DFT results

Task: estimate the rev-vdW-DF2 result for Ru(acac)3 adsorbed on Ru(10-15) precovered with 5.9 CO per nm² (1.69 nm² cell, acac: acetylacetonate).
Answer: minimum Ru(ads)-Ru(surf) bond distance 2.56 Å, nearest surface Ru distance from adsorbate O 2.04 Å, nearest surface Ru distance from adsorbate C 2.16 Å, nearest surface Ru distance from adsorbate H 1.84 Å, r_max(C–C), adsorbate-internal bonds 1.51 Å and max. Ru-O bond length (adsorbate) 2.16 Å